compound & symmetry & system & theory & remark & result \\
\hline
bare α-Al2O3(0001) & - & ordered monolayer of the thiol C2H6S (R-SH → RS* + H*, R = ethyl, H* on a surface anion), 3.41 molecules per nm², 2 per cell & rev-vdW-DF2 & - & mean number of bonds to the surface 1 per molecule; mean bond length from the molecule's S to the surface's Al 2.21 Å \\
the gas-phase reaction GeMeF3 → GeF3 + Me & - & - & PBE0-D3(BJ) & - & bond dissociation enthalpy at 298 K 351.5 kJ/mol; reaction entropy at 298 K and 1 bar 160 J/(mol K) \\
the gas-phase dissociative electron attachment e⁻ + BCl2(OEt) → BCl(OEt) + Cl⁻ & - & - & r2SCAN-D4//ωB97X-D3(BJ) & not checked against measurements & thermochemical threshold energy at 0 K 1.45 eV \\
HfO2 (Pca2₁) doped with Te at 12.5% of the cation sublattice & - & no applied stress, one SQS realization with cell contents Hf28Te4O64 & r2SCAN+rVV10 & - & effective coordination number of Te 4.7; mean bond length of Te 2.071 Å; effective coordination number of Hf 6.8; mean bond length of Hf 2.135 Å; effective coordination number of O 3.3; mean bond length of O 2.128 Å \\
KCu4Sb2 & #166 & crystal structure from r2SCAN & r2SCAN & - & product ρλ of resistivity and mean free path (constant mean free path, along a) 15.3 ×10⁻¹⁶ Ω m²; product ρλ of resistivity and mean free path (constant mean free path, along c) 2820 ×10⁻¹⁶ Ω m²; product ρλ of resistivity and mean free path (constant mean free path, from the conductivity's mean over directions) 22.8 ×10⁻¹⁶ Ω m² \\
Ga & Cmce & r2SCAN structure, axes a < c < b & PBEsol + Boltzmann transport with a constant mean free path & not checked against measurements & transverse orbital magnetoresistance Δρ/ρ (averaged over three axes, with field times mean free path at 100 T nm) 5.2 %; transverse orbital magnetoresistance Δρ/ρ (averaged over three axes, with field times mean free path at 1000 T nm) 80 %; longitudinal orbital magnetoresistance Δρ/ρ (averaged over three axes, with field times mean free path at 100 T nm) 1.9 %; longitudinal orbital magnetoresistance Δρ/ρ (averaged over three axes, with field times mean free path at 1000 T nm) 29 % \\
surface decomposition of CH2OH* to CHOH* + H* on the Si termination of NbSi2(10-12) & - & - & harmonic transition-state theory on rev-vdW-DF2 & this method missed its lab check on barriers & log10 of the forward rate constant in s⁻¹ (200 °C) 3.3; log10 of the forward rate constant in s⁻¹ (300 °C) 5.1; log10 of the forward rate constant in s⁻¹ (400 °C) 6.4 \\
amorphous InGaZnO4 with a low mass density of 5.53 g cm⁻³ & - & O atom (bonded to 1 In, 1 Ga and 1 Zn at 1.83 to 2.11 Å) (the lower in coupling of 2 such), pristine, quenched model 4 & LAK on r2SCAN geometries & such values missed their lab check; a learned potential made the glass & quadrupole coupling C_Q of ¹⁷O 3.95 MHz \\
CuCl(110) & - & reaction Cu(NH2)* → Cu vacancy + Cu(NH2)(g) at a top Cu atom (originally bonded to 3 Cl), 1.60 nm^2 surface supercell & HSE06-D3(BJ)//r2SCAN+rVV10 & not checked against measurements; the whole slab distorted, so it may not be the real surface & desorption energy of the etch product 3.83 eV \\
elementary step CH* -> C* + H* on the W(110) surface & - & - & harmonic transition-state theory on optB88-vdW//rev-vdW-DF2 & the same calculation in rev-vdW-DF2 missed its lab check on barriers & log10 of the forward rate constant in s⁻¹ (200 °C) 0.0; log10 of the forward rate constant in s⁻¹ (300 °C) 2.3; log10 of the forward rate constant in s⁻¹ (400 °C) 4.0; log10 of the backward rate constant in s⁻¹ (300 °C, per site at unit coverages) 3.4 \\
transition state of the gas-phase reaction MoF6 + cyclo[NHSiH2NHSiH2] → Mo(cyclo[NSiH2NHSiH2])F5 + HF & - & singlet path; second reactant: a molecular model of a silazane ring of two Si; surface modeled: silicon nitride & ωB97X-D3(BJ) & - & magnitude of the imaginary frequency 369 cm-1; total Hirshfeld charge on the first reactant's atoms -0.08 e \\
gaseous NHNH & - & 10 Pa in 100 Pa of N2 & unimolecular rate theory on ωB97M(2)//PBE0-D3(BJ) & the same calculation in ωB97M-V missed its lab check on main-group rates; faster routes may be missing & log10 of an upper bound on the total one-step unimolecular decomposition rate in s⁻¹ (100 °C) -25.9; log10 of an upper bound on the total one-step unimolecular decomposition rate in s⁻¹ (200 °C) -18.3; log10 of an upper bound on the total one-step unimolecular decomposition rate in s⁻¹ (300 °C) -13.4; log10 of an upper bound on the total one-step unimolecular decomposition rate in s⁻¹ (400 °C) -9.9 \\